Computed values

Q: What does PET-OMAD-S (machine-learned potential) give for Mg2Ti4CN (P-3m1) (-3% uniaxial strain along [0001], other dimensions held)?
A: The energy relative to the unstrained cell is 6.908 meV/atom and the uniaxial stress, positive in tension is -5.369 GPa.

Q: What does SCAN give for Ga3AlPAs3 (Pmm2) (+3% uniaxial strain along [100])?
A: The energy relative to the unstrained cell is 7.381 meV/atom and the uniaxial stress, positive in tension is 3.560 GPa.

Q: What does PET-OMat-S (machine-learned potential) give for Zn4SSe3 (Amm2) (-1.5% uniaxial strain along [010], other dimensions held)?
A: The energy relative to the unstrained cell is 1.673 meV/atom and the uniaxial stress, positive in tension is -1.607 GPa.

Q: What does GGA-PBEsol give for 4H-Ge (P63/mmc) (+1.5% shear strain between [11-20] and [1-100])?
A: The energy relative to the unstrained cell is 0.771 meV/atom and the shear stress is 0.714 GPa.

Q: What does GGA-PBEsol give for Hg5Se4Te (R3m) (+1.5% biaxial strain in the (0001) plane)?
A: The energy relative to the unstrained cell is 3.356 meV/atom and the mean in-plane stress, positive in tension is 1.188 GPa.

Task: estimate the MACE-MPA-0+D3(BJ) (machine-learned potential) result for mercury(I) sulfate (P2/c) (-1.2% biaxial strain in the (001) plane).
Answer: energy relative to the unstrained cell 0.780 meV/atom and mean in-plane stress, positive in tension -0.585 GPa

Task: estimate the r²SCAN result for ilmenite cadmium metastannate (-2.4% uniaxial strain along [1-100]).
Answer: energy relative to the unstrained cell 4.234 meV/atom and uniaxial stress, positive in tension -4.298 GPa

Q: What does r²SCAN give for vacancy-ordered double perovskite rubidium hexachloroplatinate (-0.5% biaxial strain in the (001) plane)?
A: The energy relative to the unstrained cell is 0.118 meV/atom and the mean in-plane stress, positive in tension is -0.138 GPa.

Task: estimate the MACE-MPA-0 (machine-learned potential) result for Rb2Pt3S4 (Fmmm) (-1% biaxial strain in the (001) plane) (remark: doubtful: it relaxed to a cell whose proportions differ from the given one's by over 8%).
Answer: energy relative to the unstrained cell 1.388 meV/atom and mean in-plane stress, positive in tension -0.870 GPa

Task: estimate the PET-OMat-S (machine-learned potential) result for Sr2LuBiO6 (C2/m) (+1.6% biaxial strain in the (010) plane, other dimensions held).
Answer: energy relative to the unstrained cell 6.982 meV/atom and mean in-plane stress, positive in tension 4.476 GPa

Task: estimate the PET-MAD-S 1.6 (machine-learned potential) result for Mg2CdZnO4 (P3m1) (+2.4% biaxial strain in the (0001) plane).
Answer: energy relative to the unstrained cell 6.681 meV/atom and mean in-plane stress, positive in tension 3.157 GPa

Task: estimate the r²SCAN result for thoreaulite (Ta2SnO6) (-2% uniaxial strain along [010]).
Answer: energy relative to the unstrained cell 2.476 meV/atom and uniaxial stress, positive in tension -2.992 GPa

Task: estimate the PET-OMat-S (machine-learned potential) result for BaIrSiO6 (P312) (+6.75% shear strain between [0001] and [11-20]).
Answer: energy relative to the unstrained cell 5.944 meV/atom and shear stress 1.898 GPa

Q: What does r²SCAN give for Na2Al2As3 (P21/c) (+1.2% biaxial strain in the (010) plane)?
A: The energy relative to the unstrained cell is 1.618 meV/atom and the mean in-plane stress, positive in tension is 0.927 GPa.

Task: estimate the PET-OMAD-S (machine-learned potential) result for Nb6C5N (P-31m) (-1% biaxial strain in the (0001) plane).
Answer: energy relative to the unstrained cell 4.130 meV/atom and mean in-plane stress, positive in tension -6.181 GPa

Task: estimate the PET-MAD-S 1.6 (machine-learned potential) result for ZrTiN2 (C2) (-3% biaxial strain in the (010) plane).
Answer: energy relative to the unstrained cell 29.06 meV/atom and mean in-plane stress, positive in tension -15.01 GPa